[hybrid DFT (HSE06)] tetragonal Cd₂CuGaS₄ (No. 121): computed smallest direct gap = 1.91 eV, computed energy gap including spin-orbit interaction = 1.90 eV, mass per unit volume = 4.57 g/cm^3, decomposition energy (negative if stable) = 23 meV/atom
[hybrid DFT (HSE06)] monoclinic F₇HfSm (No. 14) (remark: 4f levels left out): computed band gap E_g = 9.42 eV
[the study of adsorption in BEEF-vdW (on RPBE's structures)] orthorhombic MoNb(010) slab (No. 65): Bayesian error estimate σ for the adsorption energy of oxygen (BEEF-vdW) = 0.19 eV, Bayesian error estimate σ for the adsorption energy of nitrogen (BEEF-vdW) = 0.19 eV, BEEF-vdW ensemble standard deviation of E_ads(N) − E_ads(O) = 0.22 eV
[r2SCAN+rVV10] Sc4As3Te (Cmmm): G-modulus = 60 GPa, Young's modulus = 146 GPa
[DFT-PBEsol] YZr2N3 (I4/mmm), (110) surface: surface energy σ = 1.36 J m-2
[DFT (r2SCAN)] orthorhombic Hf₃MoZn₂(001) slab (No. 65): surface energy σ = 1.80 J m-2
[r2SCAN+U] SrCoRuO5 (P21/c): G-modulus = 50 GPa, Young's modulus = 126 GPa
[r2SCAN+rVV10] tetragonal F₂O₅S₂ (No. 114): magnetization M = 0.00 μB/atom
[hybrid DFT (HSE06)] orthorhombic BiCdCsTe₃ (No. 63): computed band gap E_g = 1.30 eV
[G0W0 from r2SCAN] Na2Se2O7 (P-1), start: r²SCAN: lowest direct QP gap from one-shot GW starting from r2SCAN = 6.89 eV, difference between the direct and fundamental band gaps (G0W0 from r2SCAN) = 0.10 eV
[r2SCAN+rVV10] tetragonal Bi₂MgSn (No. 122) (remark: with most of the surface rearranged): elongation of the equilibrium crystal shape = 1.1, flatness of the minimum-surface-energy crystal shape = 1, Wulff area fraction of the main facet family = 37 %, area-weighted mean surface energy from the Wulff construction = 0.49 J m-2, formation energy of a 5-nanometer particle = 0.113 eV per atom, ECS sphericity = 0.96
[DFT (r2SCAN)] BaNi2Cu3 (Cmcm): magnetization M = 0.00 μB/atom
[the RPA on parting layers (on PBEsol's orbitals, with r2SCAN+rVV10's spacing and relaxation)] SnO (Cmcm): exfoliation energy in the random phase approximation = 23.3 meV/Å^2
[r2SCAN+rVV10] trigonal ordered Mg₀.₈Cd₀.₂Te(11-20) slab (No. 156): ionisation energy = 5.88 eV
[DFT (r2SCAN)] Pt2AuIn4 (R-3m): mass per unit volume = 11.42 g/cm^3, decomposition energy (negative if stable) = 31 meV/atom, cohesive energy = 3.97 eV per atom, DOS at the Fermi level = 0.39 per eV per atom
[HSEsol] rhombohedral Al₁₅As₄CrSb₁₂ (No. 160): largest site-resolved magnetic moment = 3.42 μB, net magnetization = 0.00 T